Computed values

r2SCAN+rVV10 with HSE06 band edges predicts that Fm-3m KF (100) on top of Pca21 ZrO2 (100) has a VBO (KF − ZrO2) of -1.91 eV and a CBO (KF − ZrO2) of 0.993 eV.
r2SCAN+rVV10 with HSE06 band edges gives P-4m2 AlGaAs2 (001) [zincblende (100)] on top of P42/mnm TiO2 (100) a VBO (AlGaAs2 − TiO2) of 2.92 eV and a CBO (AlGaAs2 − TiO2) of 1.29 eV.
r2SCAN+rVV10 with HSE06 band edges gives R-3m RbTbSe2 (0001) on top of P63/mmc MoSe2 (0001) (remark: 4f levels left out) a VBO (RbTbSe2 − MoSe2) of 1.05 eV and a CBO (RbTbSe2 − MoSe2) of 2.19 eV.
r2SCAN+rVV10 with HSE06 band edges predicts that R-3c PrAlO3 (10-14) on top of P21/c La2Si2O7 (011), coincidence cell 2 (remark: 4f levels left out) has a VBO (PrAlO3 − La2Si2O7) of -0.365 eV and a CBO (PrAlO3 − La2Si2O7) of -1.87 eV.
r2SCAN+rVV10 with HSE06 band edges gives I-42d AgGaS2 (101) on top of Pm-3m SrTiO3 (110) a VBO (AgGaS2 − SrTiO3) of 1.46 eV and a CBO (AgGaS2 − SrTiO3) of 0.393 eV.
r2SCAN+rVV10 with HSE06 band edges predicts that Fm-3m Na2O (110) on top of P-43m Cu3VSe4 (110) has a VBO (Na2O − Cu3VSe4) of -0.909 eV and a CBO (Na2O − Cu3VSe4) of 0.987 eV.
r2SCAN+rVV10 with HSE06 band edges predicts that I-42d SiO2 (100) on top of Pnma P2O5 (100) has a VBO (SiO2 − P2O5) of -1.63 eV and a CBO (SiO2 − P2O5) of -1.41 eV.
r2SCAN+rVV10 with HSE06 band edges gives R-3 CaPdF6(01-12) on Fd-3m Si(110) a VBO (CaPdF6 − Si) of -3.12 eV and a CBO (CaPdF6 − Si) of 0.196 eV.
r2SCAN+rVV10 with HSE06 band edges gives Pnma LaBO3 (101) on top of P63mc ZnO (10-10) a VBO (LaBO3 − ZnO) of -0.482 eV and a CBO (LaBO3 − ZnO) of 3.73 eV.
r2SCAN+rVV10 with HSE06 band edges gives Fm-3m PbTe (111) on top of F-43m AlP (111)A, coincidence cell 2 a VBO (PbTe − AlP) of 0.910 eV and a CBO (PbTe − AlP) of -0.970 eV.
r2SCAN+rVV10 with HSE06 band edges predicts that C2/c Ta2O5 (100) on top of P-31m BaSb2O6 (10-11) has a VBO (Ta2O5 − BaSb2O6) of 0.541 eV and a CBO (Ta2O5 − BaSb2O6) of 0.363 eV.
When the interface of GaAs with Ge is measured, the valence band offset is 0.51 eV (Ge's edge is the higher, (001) face). When the interface of Ge with GaAs is measured, the conduction band offset is 0.268 eV (GaAs's edge is the higher, 300 K). r2SCAN+rVV10 with HSE06 band edges gives F-43m GaAs(110) on Fd-3m Ge(110) a VBO (GaAs − Ge) of -0.578 eV and a CBO (GaAs − Ge) of 0.0572 eV.
r2SCAN+rVV10 with HSE06 band edges predicts that P-31m CaSb2O6 (10-11) on top of R-3m KTbS2 (0001) (remark: 4f levels left out) has a VBO (CaSb2O6 − KTbS2) of -4.05 eV and a CBO (CaSb2O6 − KTbS2) of -2.39 eV.
r2SCAN+rVV10 with HSE06 band edges predicts that Ibam Ba2ZnSb2 (010) on top of R-3m Sb2Te2Se (0001) has a VBO (Ba2ZnSb2 − Sb2Te2Se) of 0.553 eV and a CBO (Ba2ZnSb2 − Sb2Te2Se) of 0.962 eV.
r2SCAN+rVV10 with HSE06 band edges predicts that P41212 SiO2 (101) on top of R-3 Y6WO12 (10-11) has a VBO (SiO2 − Y6WO12) of -1.28 eV and a CBO (SiO2 − Y6WO12) of 1.86 eV.
r2SCAN+rVV10 with HSE06 band edges predicts that R-3m KPrO2(10-14) on C2/c BiVO4(010) (remark: 4f levels left out) has a VBO (KPrO2 − BiVO4) of 0.765 eV and a CBO (KPrO2 − BiVO4) of 2.65 eV.
r2SCAN+rVV10 with HSE06 band edges predicts that Fm-3m AgBr (100) on top of F-43m AlAs (100) has a VBO (AgBr − AlAs) of -1.67 eV and a CBO (AgBr − AlAs) of -1.71 eV.
r2SCAN+rVV10 with HSE06 band edges predicts that R3m MoS2(0001) on R-3m MgB9N(0001) has a VBO (MoS2 − MgB9N) of -0.0308 eV and a CBO (MoS2 − MgB9N) of -0.974 eV.
r2SCAN+rVV10 with HSE06 band edges gives Fd-3m MgAl2O4 (100) on top of Pm-3m SrTiO3 (110), coincidence cell 3 a VBO (MgAl2O4 − SrTiO3) of -0.949 eV and a CBO (MgAl2O4 − SrTiO3) of 2.99 eV.
r2SCAN+rVV10 with HSE06 band edges gives P42/nmc ZrO2 (101) on top of P42/mnm MnF2 (110) a VBO (ZrO2 − MnF2) of -1.73 eV and a CBO (ZrO2 − MnF2) of -0.855 eV.
r2SCAN+rVV10 with HSE06 band edges predicts that Pnma YAlO3 (001) on top of F-43m ZnS (110) has a VBO (YAlO3 − ZnS) of -1.98 eV and a CBO (YAlO3 − ZnS) of 1.97 eV.
r2SCAN+rVV10 with HSE06 band edges predicts that R-3m Ba2PCl (0001) on top of Fd-3m Si (100), coincidence cell 4 has a VBO (Ba2PCl − Si) of -0.111 eV and a CBO (Ba2PCl − Si) of 0.588 eV.
r2SCAN+rVV10 with HSE06 band edges predicts that Aem2 Bi2TeO5 (100) on top of P-4m2 Ga2AsP (001) [zincblende (100)] has a VBO (Bi2TeO5 − Ga2AsP) of -2.25 eV and a CBO (Bi2TeO5 − Ga2AsP) of -0.925 eV.
r2SCAN+rVV10 with HSE06 band edges predicts that I4/mmm Na2HgO2(001) on Pnma GaO2H(100) has a VBO (Na2HgO2 − GaO2H) of 2.56 eV and a CBO (Na2HgO2 − GaO2H) of -0.170 eV.
r2SCAN+rVV10 with HSE06 band edges gives R-3m RbLaSe2 (10-11) on top of P-3m1 SrMg2As2 (10-11), coincidence cell 2 a VBO (RbLaSe2 − SrMg2As2) of -1.10 eV and a CBO (RbLaSe2 − SrMg2As2) of -0.0895 eV.
r2SCAN+rVV10 with HSE06 band edges predicts that F-43m BAs(110) on F-43m AlP(110) has a VBO (BAs − AlP) of 1.11 eV and a CBO (BAs − AlP) of 0.596 eV.
r2SCAN+rVV10 with HSE06 band edges gives Pnma GdGaO3 (001) on top of Fm-3m Mg2Si (110) (remark: 4f levels left out) a VBO (GdGaO3 − Mg2Si) of -3.71 eV and a CBO (GdGaO3 − Mg2Si) of 1.57 eV.
r2SCAN+rVV10 with HSE06 band edges predicts that P-4m2 InGaAs2(112) [zincblende (110)] on Fmmm Cs2P3(100) has a VBO (InGaAs2 − Cs2P3) of -0.00334 eV and a CBO (InGaAs2 − Cs2P3) of -0.833 eV.
r2SCAN+rVV10 with HSE06 band edges gives P63/mmc Na3As(0001) on P63/mmc MoSe2(0001) a VBO (Na3As − MoSe2) of 0.899 eV and a CBO (Na3As − MoSe2) of 0.214 eV.
r2SCAN+rVV10 with HSE06 band edges gives Pbcn CaNb2O6 (100) on top of P-4m2 AlGaAs2 (100) [zincblende (110)], coincidence cell 2 a VBO (CaNb2O6 − AlGaAs2) of -1.82 eV and a CBO (CaNb2O6 − AlGaAs2) of 1.71 eV.
r2SCAN+rVV10 with HSE06 band edges gives P42/mnm MgH2 (110) on top of C2/m Ga2O3 (100) a VBO (MgH2 − Ga2O3) of 1.52 eV and a CBO (MgH2 − Ga2O3) of 2.23 eV.
r2SCAN+rVV10 with HSE06 band edges predicts that Pnma Sr3GeO (010) on top of C2/c LuNbO4 (010) has a VBO (Sr3GeO − LuNbO4) of 4.79 eV and a CBO (Sr3GeO − LuNbO4) of 0.247 eV.